r2SCAN-D4/SMD//B3LYP-D4 predicts that the aqueous cleavage of the Sn-N bond of Sn(OH)3-NHSn(OH)3 (a cluster model of the oxidised surface of a nitride of Sn) by F⁻ (3 further explicit waters, etchant at 1 mol/L, a path on which the metal first binds the new group) (remark: this method missed its lab check; the change with temperature is unreliable; the metal has fewer neighbors than in many solids, so may react far more easily than its film; the metal may hold too few waters; ωB97M-V's barriers on metals are below measured ones; forms with a further bridge, which can be much lower, were left out) has a per-bond log10 TST rate (rate in s⁻¹) for 1 M etchant at T = 80 °C of 2.6.
detailed balance with unit sticking on RPBE//rev-vdW-DF2 predicts that CoI2 adsorbed on Co/Si-terminated CoSi2(110) (remark: the same calculation in rev-vdW-DF2 missed its lab check on binding energies) has a log₁₀ of the desorption rate coefficient in s⁻¹ at 200 °C of -9.1, a log₁₀ of the desorption rate coefficient in s⁻¹ at 300 °C of -4.5 and a log₁₀ of the desorption rate coefficient in s⁻¹ at 400 °C of -1.2.
a mean-field microkinetic model on optB88-vdW//rev-vdW-DF2 (worse than guessing on published processes) predicts that thermal ALD of NiAl on Al-terminated NiAl(100) from Ni(dmap)2, then Al(CH3)3 (doses: 10 Pa for 2 s then 100 Pa for 10 s, with 5 s purges, dmap: 1-dimethylamino-2-propoxide) (remark: this model missed its lab check; growth from the precursor alone may be false; the precursor already loosens a ligand as it lands; the model has no sink for the precursor's carbon, so any that stays limits growth; saturation is unsure, as dense layers rebuild the surface; unlimited, CVD-like growth from an endless supply of gas, off the film's composition, with solid C favoured; not yet steady) has a net areal density of Al atoms added per cycle at 100 °C of 0.00 atoms/nm² and a net areal density of Ni atoms added per cycle at 100 °C of 19 atoms/nm².
r2SCAN with HSE06 band edges gives the Au_i defect in ferroelectric LiNbO3 (under the most favourable growth conditions for the dopant, Δμ_Au = 0 eV relative to the elemental phase) (remark: a lower state may be missing; the guest may have taken a host atom's site; not checked against measurements) a formation energy E_f of the defect with charge +3 for a Fermi level at the top of the valence band of -3.91 eV, a formation energy E_f of the defect with charge +1 for a Fermi level at the top of the valence band of 0.82 eV and a defect formation enthalpy with the Fermi energy at midgap of 3.33 eV.
PBEsol ΔSCF on r2SCAN+rVV10 geometries predicts that a C atom (in C10H24N3W; bonded to N and 3 C; one of 2 alike) of the adsorbed product of the step O-H* + W(NtBu)2(NMe2)2 → O-W(NtBu)2(NMe2)* + HNMe2 on hydroxylated α-Al2O3(0001), with 15.3 bridging OH per nm² (coverage 0.73 per nm²) (remark: not checked against measurements; the product may have lower forms) has a core-level C 1s binding-energy shift (relative to C bonded to N and 3 C in gaseous W(NtBu)2(NMe2)2) of -1.32 eV.
HSE06 ΔSCF on r2SCAN geometries predicts that an O atom (neighbours Ga at 1.82 Å (which has 5 O), Ga at 1.92 Å (5 O), Ga at 1.98 Å (5 O); 2.2 Å from the defect) at an O vacancy (charge 0; the missing O was bonded to 3 Ga; nearest metals Ga at 1.4 Å, Ga at 1.5 Å, Ga at 2.8 Å, Ga at 3.2 Å and Ga at 3.3 Å) in Ga2O3 in the amorphous phase (remark: not checked against measurements; a learned potential made the glass) has an O 1s core-level binding energy shift relative to the O average in the defect-free film of 0.41 eV.
transition-state theory on r2SCAN+rVV10 with PBEsol's prefactor predicts that a single Pt adatom at an A step (with a square microfacet) of Pd(111) (remark: this method missed its lab check on barriers; the adatom is metastable, as it's lower once it enters or rearranges the surface; the slab's magnetism may be an artefact; the prefactor is assumed, and may be tenfold off; only a scale, as the barrier is under 3 kT) has a push-out rate per path for descending the step at 400 °C of 9.7e+10 s⁻¹.
DFT-PBEsol gives substitutional Si on the Zr site at a prismatic ⟨a⟩ edge dislocation in hexagonal Zr (P6_3/mmc) (dislocation with 1/3⟨11-20⟩ Burgers vector on the (1-100) slip plane, line sense along [0001], supercell length 10.2 Å per defect along the line) (remark: the same calculation in r2SCAN missed its lab check in other metals) a binding energy to the dislocation (positive = attractive) of 0.62 eV.